Computed values

According to DFT-HSE06, germanium replacing copper in hexagonal delafossite YCuO2 (1/8 substitution) (remark: doubtful: it includes the strain energy of another functional's geometry) has a ΔE_sub of 1.4 eV.
At the DFT-r2SCAN level, the neutral tin vacancy in orthorhombic SnSi4C (Imm2) (30-atom supercell, referenced to the pure elements) shows an E_form of 0.8 eV.
At the DFT-r2SCAN level, orthorhombic ScIn2AlN4 (scandium indium aluminum nitride) (Amm2) shows a computed max. energy gap near EF of 1.650 eV and a computed HOMO-LUMO gap of 1.650 eV.
According to MS-PBEl, neutral antisite aluminum on the nickel sublattice (4-fold site) in tetragonal YNi2Al2 intermetallic (I4/mmm) (30-atom supercell) has a density of states N(E) averaged over approximately EF ± 0.4 eV of 0.664 states/eV per atom.
At the DFT-PBEsol level, the (110) surface of monoclinic BaPt2Sb2 (barium platinum antimonide) (C2/m) (film thickness 19.1 Å) shows a density of states N(E) averaged over approximately EF ± 0.2 eV of 0.512 states/eV per atom.
At the DFT-PBEsol level, the (110) surface of HfAg4Zn5 (P4/mmm) (4.3 Å film) (remark: doubtful) shows a density of states N(E) averaged over approximately EF ± 0.2 eV of 0.448 states/eV per atom.
At the vdW-DF3-opt2 level, the (110) surface of tetragonal Mo3Cr intermetallic (P4/mmm) (film thickness 8.7 Å) shows a density of states N(E) averaged over approximately EF ± 0.2 eV of 0.998 states/eV per atom.
At the DFT-r2SCAN level, copper replacing platinum in a sheet of PtPdTe3S (1/4 substitution) shows a density of states N(E) averaged over approximately EF ± 0.4 eV of 0.385 states/eV per atom.
According to DFT-HSE06, aluminum replacing magnesium in hexagonal Mg3Zr4 intermetallic (P63/m) (1/12 substitution) has a ΔE_sub of -0.7 eV.
According to DFT-PBEsol, orthorhombic FeNi5B6 (iron nickel boride) (Amm2) has a density of states N(E) averaged over approximately EF ± 0.4 eV of 0.368 states/eV per atom, a spin polarisation in the vicinity of the Fermi level of -7.58 % and a largest atomic spin magnetic moment of 0.719 Bohr magnetons.
At the HISS level, the (111) surface of cubic Ti2Rh6B (titanium rhodium boride) (Fm-3m) (film thickness 18.0 Å) (remark: doubtful: it includes the strain energy of another functional's geometry) shows a surface energy of 2.6 J/m^2.
According to DFT-PBEsol, trigonal Co6Pd intermetallic (P-3m1) has a heat of formation of 0.1 eV atom⁻¹.